DFT results

At the rev-vdW-DF2 level, Al(iPr-amd)(C2H5) adsorbed on Al/Cu-terminated θ-CuAl2(101) (iPr-amd: N,N'-diisopropylacetamidinate) shows a q_Bader(ads) of 0.35 e, a work function shift on adsorption at 1 adsorbate per 1.88 nm² of -0.96 eV and a highest harmonic vibrational frequency of the adsorbate of 3057 1/cm.
At the rev-vdW-DF2 level, cyclo[CCHCHCHCH] adsorbed on Si-terminated NbSi2(10-12) precovered with 15.6 Si per nm² (slab area 1.53 × 10⁻¹⁴ cm² per cell) (remark: the surface itself rearranges; the layer rearranges into a lower form than its reference; the layer has a lower arrangement that the search missed; the layer is metastable) shows a q_Bader(ads) of -1.27 e, an adsorption-induced work function change of -0.26 eV and a highest harmonic vibrational frequency of the adsorbate of 3133 1/cm.
According to rev-vdW-DF2, HCOOH adsorbed on the Rh(111) surface precovered with 9.9 × 10^14 F atoms/cm² (slab area 1.01 × 10⁻¹⁴ cm² per cell) has a q_Bader(ads) of 0.19 e, an adsorption-induced work function change of -0.79 eV and a highest harmonic vibrational frequency of the adsorbate of 3020 1/cm.
At the rev-vdW-DF2 level, CH3CC at Al-terminated ZrAl3(110) (D0₂₃ phase) shows a q_Bader(ads) of -2.24 e, a work function shift on adsorption at 1 adsorbate per 1.47 nm² of -0.15 eV and a highest harmonic vibrational frequency of the adsorbate of 2985 1/cm.
According to rev-vdW-DF2, N2 adsorbed on the Ru(10-15) surface precovered with 8.9 × 10^14 NH/cm² (slab area 1.35 × 10⁻¹⁴ cm² per cell) has a q_Bader(ads) of -0.35 e, an adsorption-induced work function change of 0.15 eV and a highest harmonic vibrational frequency of the adsorbate of 2045 1/cm.
According to rev-vdW-DF2, adsorbed Ni(CH3N(CH3)CH2CHN(CH3)CH3)Cl2 on the (111) surface of nickel (remark: some starts fell apart, so it may be short-lived) has a q_Bader(ads) of -0.53 e and a work function shift on adsorption at 1 adsorbate per 1.32 nm² of -1.42 eV.
At the r2SCAN+rVV10 level, SiH2I2 adsorbed on bare GaAs(110) (coverage 0.74 per nm², intact) (remark: at best metastable, as a reacted form is lower in r2SCAN+rVV10) shows a total Bader charge summed over the adsorbate atoms, net of nuclear charge of 0.09 e and a vacuum level shift ΔE_vac due to adsorption of -0.66 eV.
According to rev-vdW-DF2, SiHCl2 adsorbed on Ni-terminated δ-Ni2Si(100) (axes b < a < c) precovered with 22.9 Ni per nm² (slab area 1.05 × 10⁻¹⁴ cm² per cell) has a q_Bader(ads) of -0.11 e, an adsorption-induced work function change of 0.15 eV and a highest harmonic vibrational frequency of the adsorbate of 1643 1/cm.
At the rev-vdW-DF2 level, HBr_ad on the Si termination of tetragonal MoSi2(112) already bearing Br adatoms at an areal density of 6.5 nm⁻² (slab area 1.24 × 10⁻¹⁴ cm² per cell) (remark: the surface itself rearranges; the layer has a lower arrangement that the search missed) shows a q_Bader(ads) of -0.02 e, an adsorption-induced work function change of 0.16 eV and a highest harmonic vibrational frequency of the adsorbate of 2372 1/cm.
According to rev-vdW-DF2, adsorbed CH3 on IrAl(110) (mixed Al/Ir termination, Cl precoverage 7.8 nm⁻²) (slab area 1.02 × 10⁻¹⁴ cm² per cell) (remark: the layer rearranges into a higher form than its reference, and a lower one may exist) has a q_Bader(ads) of -0.13 e, an adsorption-induced work function change of 0.40 eV and a highest harmonic vibrational frequency of the adsorbate of 3076 1/cm.
At the rev-vdW-DF2 level, SiHI2 on the CH2CHCH2-modified NiSi2(111) slab (silicon termination, initial CH2CHCH2 surface density 5.2 per nm²) (slab area 1.15 × 10⁻¹⁴ cm² per cell) (remark: the layer rearranges into a higher form than its reference, and a lower one may exist; the layer has a lower arrangement that the search missed; the search may have missed a lower arrangement of the layer) shows a q_Bader(ads) of -0.20 e, an adsorption-induced work function change of 0.44 eV and a highest harmonic vibrational frequency of the adsorbate of 2196 1/cm.
At the rev-vdW-DF2 level, SiCl4 adsorbed on Si-terminated MnP-type RhSi(011) (axes b < a < c) precovered with 20.2 Rh per nm² (1.58 nm² cell) shows a q_Bader(ads) of 0.02 e, an adsorption-induced work function change of -0.54 eV and a highest harmonic vibrational frequency of the adsorbate of 596 1/cm.
According to rev-vdW-DF2, adsorbed Hf(HF)(NH)F3 on Hf/N-terminated HfN(100) has a q_Bader(ads) of -1.06 e, a work function shift on adsorption at 1 adsorbate per 1.03 nm² of 0.30 eV and a highest harmonic vibrational frequency of the adsorbate of 3461 1/cm.
According to rev-vdW-DF2, TiCl4 adsorbed on the H-precovered Si-terminated C54-TiSi2(111) surface (17.6 H/nm²) (slab area 1.36 × 10⁻¹⁴ cm² per cell) (remark: the surface itself rearranges; the layer has a lower arrangement that the search missed; the search may have missed a lower arrangement of the layer; may include a further rebuilding of the surface) has a q_Bader(ads) of -0.11 e, an adsorption-induced work function change of 0.43 eV and a highest harmonic vibrational frequency of the adsorbate of 462 1/cm.
At the rev-vdW-DF2 level, CH3CH2I adsorbed on Ir(111) precovered with 1.9 (MeCp) per nm² (1.61 nm² cell) shows a q_Bader(ads) of 0.18 e, an adsorption-induced work function change of -0.37 eV and a highest harmonic vibrational frequency of the adsorbate of 3035 1/cm.
At the r2SCAN+rVV10 level, SiH3(NiPr2) on the wurtzite ZnO (10-10) surface, bare (molecular adsorbate, areal density 0.75 nm⁻²) (remark: at best metastable, as a reacted form is lower in r2SCAN+rVV10) shows a total Bader charge summed over the adsorbate atoms, net of nuclear charge of 0.14 e and a vacuum level shift ΔE_vac due to adsorption of -1.00 eV.